Crystal, Symmetry, System, Functional, Remark, Result, lab value
trigonal Nb2GaAsS4, P-3m1, -, PBE, doubtful, average DOS within approximately ±0.2 eV of the Fermi level 0.385 states/eV per atom, -
TaNbC, P-3m1, +1.5% biaxial strain in the (11-20) plane, PET-OMat-S (machine-learned potential), -, mean atomic volume 14.4 Å³ per atom, -
AuC12, -, free-standing 2D crystal, PBEsol, -, mean nearest-neighbour distance 1.566 Å; distance between the outermost atomic planes 6.106 Å; lattice constant a 4.252 Å; mean distance between the gold site and the 30 closest atoms 3.863 Å, -
AuSb4, C2/c, -, PBEsol, -, average DOS within approximately ±0.2 eV of the Fermi level 0.449 states/eV per atom, -
Na4SSe, P4/mmm, -1% biaxial strain in the (001) plane, PBE0@PBE, -, calculated minimum direct band gap 3.910 eV, -
tetragonal ordered Mg0.8Cd0.2S, I-4m2, -, PBE, -, calculated band gap 2.74 eV, -
rhombohedral PtIr, R-3m, -, MACE-MPA-0 (machine-learned potential), -, energy relative to the Cmmm phase -137.4 meV/atom, -
hexagonal AgMo, P-6m2, -, PBEsol, -, average DOS within approximately ±0.2 eV of the Fermi level 0.726 states/eV per atom; average electron speed at the Fermi level 6.003 10⁵ m/s, -
Li2BiNbO6, R3, +1% uniaxial strain along [0001], PBEsol, doubtful, reciprocal of the direction-averaged inverse hole effective mass 2.383 mₑ, -
SiO2, P6222, -, r2SCAN, -, lattice constant a 5.059 Å; c lattice constant 5.541 Å; crystallographic density Dx 2.437 g/cc; mean nearest-neighbour distance 1.608 Å, "a = 5.02, c = 5.48 Å (β-quartz), density 2.53 g/cm³ (β-quartz)"
rock-salt InSe, Fm-3m, -, PBE+D3(BJ), -, mean atomic volume 24.8 Å³ per atom, -
t-Te, -, "+3.6% uniaxial strain along [0001], other dimensions held", PBE+D3(BJ), -, total energy per atom referenced to zero strain 10.73 meV/atom; longitudinal stress in uniaxial tension (+) or compression (−) 2.897 GPa, -
cubic PbZnEr, F-43m, -1.5% biaxial strain in the (001) plane, LDA, not the ground state, average DOS within approximately ±0.2 eV of the Fermi level 5.291 states/eV per atom; average electron speed at the Fermi level 0.358 10⁵ m/s; spin polarization around the Fermi energy -96.10 %; largest single-site spin moment (m_max) 2.293 Bohr magnetons, -
orthorhombic ordered Ta1.5Nb0.5S5, Pmm2, -, revPBE, -, calculated band gap 0.00 eV, -
tetragonal CdBeSi2P4, I-4, at 12 GPa, PBEsol, -, mean atomic volume 16.8 Å³ per atom, -
trigonal Ga3AsSb2, P3m1, +1% biaxial strain in the (0001) plane, LDA, doubtful, average DOS within approximately ±0.2 eV of the Fermi level 0.035 states/eV per atom, -